DFT results

Within DFT-LDA, Si on the Co site (SiCo) in nickel cobalt sulfide (I4_1/amd) (on 1 of 8 sublattice sites) is found to have a DOS within ~0.4 eV of EF of 0.579 states/eV per atom.
Within vdW-DF-C09, the (100) surface of Ti2Mo2CN (I-4m2) (8.4 Å film) is found to have a WF of 3.60 eV.
Within PET-OMat-S+D3(BJ) (machine-learned potential), Al2InN3 (Cm) is found to have a mean atomic volume of 12.0 Å³/atom.
Within r2SCAN meta-GGA, a (001) thin film of scandium mononitride (t ≈ 14 Å, outermost Sc atoms replaced with In) is found to have a computed VBM–CBM gap of 0.58 eV.